First-principles data

We ran LDA on Sn2ZnO2Cl2 [#12] and found that its mean electron mass is 0.44 m_e.

We ran HSE06+D3 on Sb4TeSe3Br4 [P3m1] and found that its mean electron mass is 0.28 m_e.

We ran LAK on CsPbSiO3F [#187] and found that its mean electron mass is 1.02 m_e.

When Ag2ZnSiTe4 [#82] is calculated with vdW-DF-C09, the mean electron mass is 0.07 m_e.

Experiment gives CaO (phase not stated) an electron mass of 0.5 m_e (700 K, Hall mobility). We ran SCAN+rVV10 on B2 CaO and found that its mean electron mass is 0.61 m_e.

When C24H16F4I2N2 [#2] (under uniaxial strain of +2.4% in the [010] direction, other dimensions fixed) is calculated with r²SCAN+D3(BJ) (remark: doubtful), the mean electron mass is 6.53 m_e.

We ran r2SCAN on Na2MgCdF6 [#146] and found that its mean electron mass is 0.72 m_e.

When Mg10N4SeS3 [#1] is calculated with r2SCAN, the mean electron mass is 0.25 m_e.